Compound  Space group  System  lab value  Functional  Remark  Result
KSr9Ti6V4N20  P1  -  -  r²SCAN  -  net magnetization 0.03 μB per atom
LuCoC  P42/mmc, #131  double counting: fixed, bands: pbesol, kelvin: 600  -  PBEsol+DMFT at 600 K with a fixed double counting, paramagnetic  -  charge gap of the paramagnetic DMFT solution 0.0 eV; mass renormalisation factor within DMFT 2.17; DMFT electronic specific heat coefficient per formula unit 15.1 mJ/(mol K²); DMFT long-time local moment along one axis in the paramagnetic state, maximum over sites 0.62 μ_B; largest instantaneous local magnetic moment along one axis from DMFT 1.54 μ_B
BaSrLaSc2AlO8  Pc, #7  -  -  r²SCAN  -  average volume per atom 13.9 A^3/atom
LaHf4Mo2  P4/nmm, #129  -  -  r²SCAN  -  formation energy from the elements 0.08 eV per atom
Li5MgSbTe2  Imm2, #44  -  -  r²SCAN+rVV10  -  average volume per atom 23.3 A^3/atom
PaFe2  Fd-3m, #227  -  -  r²SCAN  -  B0 129 GPa
Ca2SnS4 (111)  Cmcm, #63  -  -  r²SCAN+rVV10  perhaps lowered by a distortion  E_surf 0.46 J/m2
hexagonal Mg3BN3 (10-10)  -  -  -  r²SCAN  -  E_surf 1.09 J/m2
IrZn2Sb  Cmc21, #36  -  -  r²SCAN+rVV10  -  density ρ 10.77 g/cm^3; atomization energy per atom 3.64 eV per atom; density of states at the Fermi energy 0.376 per eV per atom
LiBe4H3(BH4)6 (111)  P42, #77  -  -  r²SCAN  -  E_surf 0.06 J/m2
ZnV2OTe2  I-4m2  -  -  a test of r²SCAN+rVV10's magnetic order (no splitting calculated)  not an altermagnet  average altermagnetic spin splitting (HSE06) 0.000 eV
B6C2F12  R-3, #148  -  -  HSE06  -  calculated direct gap Eg^dir 8.31 eV
PbFCl-type PrOCl  P4/nmm  -  -  r²SCAN+rVV10  -  density ρ 5.66 g/cm^3; formation energy with respect to competing phases -210 meV per atom
Co2GeO4  I-42d, #122  -  -  r²SCAN  -  maximum altermagnetic spin splitting 0.07 eV; average altermagnetic spin splitting 0.017 eV; E(lowest non-altermagnetic order) − E(lowest altermagnetic order) 2.1 meV per magnetic atom
HfO(NO3)2  P-1, #2  -  -  r²SCAN+rVV10  -  calculated direct gap Eg^dir 3.29 eV
Mn2Hf(CN2)N2  P2/c  -  -  r²SCAN  -  formation energy from the elements -0.79 eV per atom
Ca2GaSnN3  C2/m, #12  -  -  r²SCAN  -  average volume per atom 15.2 A^3/atom
Al2O3 (110)  Cmc21, #36  -  Al2O3 (phase not stated): mean surface energy = 0.905 J/m² (polycrystal)  r²SCAN  -  E_surf 1.19 J/m2
Ag2ScAlO4 (100)  P2/m, #10  -  -  r²SCAN  -  E_surf 0.93 J/m2
Mn3TiN3  P4/nmm, #129  -  -  r²SCAN  -  site magnetic moment (max.) 3.37 μ_B; saturation magnetization 0.23 T; magnitude of the spin polarisation of the Fermi-level density of states 17 %; magnetic energy difference ΔE = E_other − EFM (lowest-energy other order) -108 meV per magnetic atom
Mn4Ni3Cu8Al  P4/mmm, #123  -  -  r²SCAN  -  average volume per atom 12.0 A^3/atom
Co3Ni4Pt  P4/mmm, #123  -  -  LDA  -  G 117 GPa; elastic modulus (E) 306 GPa
AgGeBr3  P1, #1  -  -  r²SCAN+rVV10  -  formation energy from the elements -0.49 eV per atom
Sc3Ga5O12  Ia-3d, #230  -  -  r²SCAN  -  B0 181 GPa